DFT results

Crystal & Symmetry & Functional & Remark & Result \\
\hline
Mg₃BeO₄ & No. 8 & MS0 & - & harmonic average of the effective mass of holes over crystal directions 1.253 m_e \\
ordered In₀.₁₂₅Ga₀.₃₇₅Al₀.₅As & No. 160 & r2SCAN meta-GGA & - & harmonic average of the effective mass of holes over crystal directions 0.285 m_e \\
NaAlSbH & No. 186 & DFT (PBEsol) & - & harmonic average of the effective mass of holes over crystal directions 0.264 m_e; isotropic shear modulus μ (Hill approximation) 18.72 GPa; E_Hill 46.16 GPa; C11 75.40 GPa; C12 24.37 GPa \\
NaRa₂O₆Br & No. 225 & DFT-LDA & doubtful & harmonic average of the effective mass of holes over crystal directions 2.609 m_e \\